Relaxed structures from a DFT study of SiBr3Cl adsorbed on Si-terminated HfSi(210) (axes b < c < a)

They can include metastable forms and reference structures, such as a clean host or a free molecule. Learned potentials proposed many of the starting structures, and made any amorphous part.

A slab (Br3ClHf24Si25), relaxed in rev-vdW-DF2 with the first 20 atoms held:
53
Lattice="11.48 0 0 -4.7718 9.3161 0 0 0 25" pbc="T T F"
Si 0.788 1.233 6
Si 4.815 4.577 6
Si -1.598 5.891 6
Si 2.429 9.235 6
Hf 9.566 1.217 6.156
Hf 3.223 2.393 6.156
Hf 7.18 5.875 6.156
Hf 0.837 7.051 6.156
Hf 6.514 2.595 6.669
Hf 0.172 3.771 6.669
Hf 4.129 7.253 6.669
Hf -2.214 8.428 6.669
Si 4.923 0.411 6.825
Si 8.95 3.754 6.825
Si 2.537 5.069 6.825
Si 6.564 8.412 6.825
Si 2.329 3.303 8.543
Si 7.395 4.618 8.543
Si -0.057 7.961 8.543
Si 5.009 9.276 8.543
Hf 4.686 4.615 8.746
Hf 0.738 1.108 8.76
Hf -1.648 5.765 8.763
Hf 2.299 9.273 8.758
Hf 4.028 1.34 9.241
Hf 9.177 2.484 9.25
Hf 1.647 5.995 9.243
Hf 6.789 7.14 9.241
Si -2.308 8.416 9.348
Si 6.451 2.532 9.359
Si 0.077 3.757 9.35
Si 4.063 7.186 9.372
Hf 2.233 3.331 11.178
Hf 7.365 4.53 11.209
Hf -0.15 7.996 11.182
Hf 4.979 9.192 11.183
Si 4.941 3.323 11.329
Si -0.149 2.074 11.355
Si -2.535 6.736 11.357
Si 2.56 7.98 11.352
Hf 1.594 0.09 11.623
Hf 6.737 1.24 11.622
Hf -0.802 4.739 11.627
Hf 4.357 5.901 11.689
Si 1.577 5.852 12.045
Si 6.657 7.226 12.024
Si 3.992 1.197 12.062
Si 9.041 2.529 12.056
Br 4.018 5.578 14.501
Cl 7.329 4.348 14.649
Si 5.998 5.55 15.654
Br 6.802 7.595 15.866
Br 5.571 4.673 17.64

A slab (Br3ClHf24Si25), relaxed in rev-vdW-DF2 with the first 20 atoms held:
53
Lattice="11.48 0 0 -4.7718 9.3161 0 0 0 25" pbc="T T F"
Si 0.788 1.233 6
Si 4.815 4.577 6
Si -1.598 5.891 6
Si 2.429 9.235 6
Hf 9.566 1.217 6.156
Hf 3.223 2.393 6.156
Hf 7.18 5.875 6.156
Hf 0.837 7.051 6.156
Hf 6.514 2.595 6.669
Hf 0.172 3.771 6.669
Hf 4.129 7.253 6.669
Hf -2.214 8.428 6.669
Si 4.923 0.411 6.825
Si 8.95 3.754 6.825
Si 2.537 5.069 6.825
Si 6.564 8.412 6.825
Si 2.329 3.303 8.543
Si 7.395 4.618 8.543
Si -0.057 7.961 8.543
Si 5.009 9.276 8.543
Hf 0.739 1.107 8.766
Hf 4.685 4.615 8.75
Hf -1.646 5.766 8.754
Hf 2.298 9.273 8.755
Hf 4.027 1.339 9.239
Hf 9.179 2.489 9.25
Hf 1.64 5.997 9.23
Hf 6.793 7.144 9.251
Si 6.449 2.527 9.352
Si 0.076 3.757 9.366
Si 4.064 7.187 9.35
Si -2.302 8.414 9.358
Hf 2.239 3.331 11.175
Hf 7.365 4.527 11.184
Hf -0.15 7.988 11.226
Hf 4.984 9.182 11.187
Si 4.949 3.33 11.349
Si -2.54 6.726 11.329
Si -0.152 2.074 11.352
Si 2.566 7.978 11.351
Hf 1.582 0.086 11.628
Hf 6.731 1.242 11.619
Hf 4.36 5.904 11.616
Hf -0.794 4.742 11.692
Si 3.973 1.222 12.038
Si 9.023 2.519 12.047
Si 1.631 5.835 12.012
Si 6.657 7.2 12.069
Br -0.29 8.226 14.449
Br -1.214 4.652 14.503
Si -0.062 6.308 15.604
Br 2.059 5.737 15.857
Cl -0.947 6.503 17.442

A slab (Br3ClHf24Si25), relaxed in rev-vdW-DF2 with the first 20 atoms held:
53
Lattice="11.48 0 0 -4.7718 9.3161 0 0 0 25" pbc="T T F"
Si 0.788 1.233 6
Si 4.815 4.577 6
Si -1.598 5.891 6
Si 2.429 9.235 6
Hf 9.566 1.217 6.156
Hf 3.223 2.393 6.156
Hf 7.18 5.875 6.156
Hf 0.837 7.051 6.156
Hf 6.514 2.595 6.669
Hf 0.172 3.771 6.669
Hf 4.129 7.253 6.669
Hf -2.214 8.428 6.669
Si 4.923 0.411 6.825
Si 8.95 3.754 6.825
Si 2.537 5.069 6.825
Si 6.564 8.412 6.825
Si 2.329 3.303 8.543
Si 7.395 4.618 8.543
Si -0.057 7.961 8.543
Si 5.009 9.276 8.543
Hf 2.3 9.274 8.745
Hf 0.738 1.106 8.763
Hf 4.685 4.615 8.758
Hf -1.647 5.765 8.758
Hf 4.032 1.336 9.242
Hf 9.175 2.482 9.239
Hf 1.643 5.998 9.24
Hf 6.791 7.142 9.247
Si 0.077 3.758 9.347
Si -2.309 8.415 9.349
Si 6.448 2.527 9.37
Si 4.066 7.192 9.361
Hf 2.235 3.339 11.181
Hf 7.365 4.533 11.179
Hf -0.152 7.99 11.177
Hf 4.977 9.187 11.234
Si 4.945 3.321 11.35
Si -2.529 6.729 11.349
Si 2.553 7.98 11.325
Si -0.149 2.078 11.355
Hf 1.585 0.079 11.626
Hf -0.791 4.747 11.622
Hf 4.349 5.894 11.621
Hf 6.739 1.244 11.688
Si 3.96 1.194 12.045
Si 9.04 2.574 12.015
Si 6.666 7.168 12.041
Si 1.606 5.856 12.063
Br 5.072 8.92 14.431
Br 6.412 0.96 14.499
Si 8.429 0.914 15.598
Br 9.214 2.964 15.865
Cl 8.066 0.068 17.429

A slab (Br3ClHf24Si25), relaxed in rev-vdW-DF2 with the first 20 atoms held:
53
Lattice="11.48 0 0 -4.7718 9.3161 0 0 0 25" pbc="T T F"
Si 0.788 1.233 6
Si 4.815 4.577 6
Si -1.598 5.891 6
Si 2.429 9.235 6
Hf 9.566 1.217 6.156
Hf 3.223 2.393 6.156
Hf 7.18 5.875 6.156
Hf 0.837 7.051 6.156
Hf 6.514 2.595 6.669
Hf 0.172 3.771 6.669
Hf 4.129 7.253 6.669
Hf -2.214 8.428 6.669
Si 4.923 0.411 6.825
Si 8.95 3.754 6.825
Si 2.537 5.069 6.825
Si 6.564 8.412 6.825
Si 2.329 3.303 8.543
Si 7.395 4.618 8.543
Si -0.057 7.961 8.543
Si 5.009 9.276 8.543
Hf 0.739 1.107 8.766
Hf 4.684 4.615 8.75
Hf -1.646 5.766 8.755
Hf 2.298 9.272 8.755
Hf 4.027 1.339 9.238
Hf 9.179 2.489 9.249
Hf 1.64 5.997 9.232
Hf 6.793 7.144 9.25
Si 6.449 2.527 9.352
Si 0.076 3.757 9.366
Si 4.064 7.186 9.35
Si -2.303 8.414 9.357
Hf 2.239 3.331 11.176
Hf 7.364 4.527 11.183
Hf -0.151 7.989 11.226
Hf 4.984 9.182 11.187
Si 4.949 3.33 11.348
Si -2.541 6.727 11.326
Si -0.152 2.074 11.352
Si 2.565 7.977 11.351
Hf 1.581 0.086 11.627
Hf 6.731 1.242 11.619
Hf 4.36 5.904 11.617
Hf -0.795 4.743 11.693
Si 3.973 1.222 12.037
Si 9.022 2.518 12.046
Si 1.631 5.835 12.016
Si 6.657 7.2 12.068
Br -0.3 8.225 14.449
Br -1.245 4.656 14.5
Si -0.093 6.307 15.607
Cl 1.87 5.762 15.784
Br -1.005 6.513 17.616

A slab (Br3ClHf24Si25), relaxed in rev-vdW-DF2 with the first 20 atoms held:
53
Lattice="11.48 0 0 -4.7718 9.3161 0 0 0 25" pbc="T T F"
Si 0.788 1.233 6
Si 4.815 4.577 6
Si -1.598 5.891 6
Si 2.429 9.235 6
Hf 9.566 1.217 6.156
Hf 3.223 2.393 6.156
Hf 7.18 5.875 6.156
Hf 0.837 7.051 6.156
Hf 6.514 2.595 6.669
Hf 0.172 3.771 6.669
Hf 4.129 7.253 6.669
Hf -2.214 8.428 6.669
Si 4.923 0.411 6.825
Si 8.95 3.754 6.825
Si 2.537 5.069 6.825
Si 6.564 8.412 6.825
Si 2.329 3.303 8.543
Si 7.395 4.618 8.543
Si -0.057 7.961 8.543
Si 5.009 9.276 8.543
Hf 2.3 9.274 8.746
Hf 0.738 1.106 8.763
Hf 4.685 4.615 8.758
Hf -1.647 5.766 8.757
Hf 4.031 1.337 9.242
Hf 9.175 2.482 9.238
Hf 1.644 5.998 9.24
Hf 6.791 7.142 9.248
Si 0.077 3.758 9.347
Si -2.31 8.415 9.349
Si 6.448 2.527 9.372
Si 4.066 7.192 9.361
Hf 2.236 3.338 11.181
Hf 7.365 4.534 11.18
Hf -0.152 7.992 11.177
Hf 4.976 9.187 11.234
Si -2.529 6.73 11.348
Si 2.552 7.98 11.323
Si -0.148 2.079 11.356
Si 4.946 3.319 11.355
Hf 1.586 0.081 11.625
Hf -0.79 4.748 11.621
Hf 4.349 5.895 11.621
Hf 6.74 1.244 11.692
Si 3.963 1.193 12.045
Si 9.041 2.577 12.011
Si 6.667 7.169 12.043
Si 1.606 5.857 12.063
Cl 6.516 0.957 14.412
Br 5.009 8.895 14.392
Si 8.325 0.881 15.516
Br 9.076 2.936 15.829
Br 3.029 9.264 17.455
